Crystal; Case; Method; Remark; Solute binding energy relative to a substitutional site in bulk Cu, negative if bound [eV]
Bi at the Σ9 (111)/(-1-15)[1-10] asymmetric tilt grain boundary in fcc Cu; substituting on the most open Cu site, one solute atom per 1.00 nm²; DFT-r2SCAN; this method missed its lab check; -1.01